formula  symmetry  system  functional  remark  energy per atom referenced to the P63/m structure [meV atom⁻¹]
willemite-II Si3N4  -  -  DFT (PBE)  doubtful: it includes the strain energy of another functional's geometry  99.73
β-Ge3N4  P63/m  started as P63  DFT (PBEsol)  -  0.00